[PBEsol] Li₃Ni₁₂Co (P4/mmm): total magnetic moment per atom = 0.50 μB/atom
[HSE06] VRbCsF₂Br₄ (I4̄m2): total magnetic moment per atom = 0.11 μB/atom
[HSE06] Ga₂Ni₄GdLa (P6̄m2), under 8 GPa: total magnetic moment per atom = 0.90 μB/atom
[PBEsol] MnAg₂GeS₄ (I4̄), uud state: total magnetic moment per atom = 0.21 μB/atom
[GAM] Co₈Pt (I4/mmm): total magnetic moment per atom = 1.65 μB/atom
[HSE06] Ti₄EuBa₃O₁₀ (I4/mmm): total magnetic moment per atom = 0.41 μB/atom
[LDA] L10 PdFe, parallel spins: total magnetic moment per atom = 1.57 μB/atom [expt.: PdFe (disordered fcc, Fm-3m): saturation moment per atom = 1.5 μB (298 K, atomically disordered)]
[MS-PBEl] CuNiO2 (C2/c): total magnetic moment per atom = 0.25 μB/atom
[SOGGA] Pd₄NdLa₂Mg₄ (Immm): total magnetic moment per atom = 0.34 μB/atom
[HSE03] Cr2MoMnO8 (Cm): total magnetic moment per atom = 0.75 μB/atom
[rev-vdW-DF2+SOC] MnS₂ (P3̄m1), biaxially strained by +2.4% in the (0001) plane: total magnetic moment per atom = 0.95 μB/atom
[PBEsol] MnAgK₂Br₆ (C2/m), in the ferromagnetic phase: total magnetic moment per atom = 0.40 μB/atom
[rVV10] TiCr2S6 (C2/m), +1.5% uniaxial strain along [010], other dimensions held: total magnetic moment per atom = 0.48 μB/atom
[PBEsol] Nb2Co (P-3m1), on the lattice of Nb2Ru: total magnetic moment per atom = 0.37 μB/atom
[r²SCAN+rVV10] MnPb₄Se₂Te₃ (I4mm) (remark: not the ground state): total magnetic moment per atom = 0.50 μB/atom
[HSE06] Fe5Ni6Ga (C2/m): total magnetic moment per atom = 1.64 μB/atom
[MS-PBEl] AlB2-type MnB₂ (P6/mmm) (remark: not the ground state): total magnetic moment per atom = 0.65 μB/atom [expt.: saturation moment per atom = 0.0833 μB (AlB2 type, bulk magnetic measurements)]
[HSEsol] Fe₁₃Ge₃ (Pm3̄m), under uniaxial strain of +1.5% in the [110] direction, other dimensions fixed: total magnetic moment per atom = 2.31 μB/atom
[MS1] VFeCoGa (F-43m), -1.6% uniaxial strain along [001]: total magnetic moment per atom = 0.25 μB/atom
[PBEsol+U] MoCs₂I₆ (P3̄m1): total magnetic moment per atom = 0.22 μB/atom
[PBEsol] FeLa₂BaO₆ (R3̄), at the lattice parameters of BaSc₂FeO₆: total magnetic moment per atom = 0.20 μB/atom
[WC] Ni₇Hf (P6̄m2): total magnetic moment per atom = 0.13 μB/atom
[LDA] CuMn₄Te₈ (F4̄3m): total magnetic moment per atom = 0.96 μB/atom
[BEEF-vdW] HoSH (P6̄m2), at the lattice parameters of HoSeH: total magnetic moment per atom = 1.29 μB/atom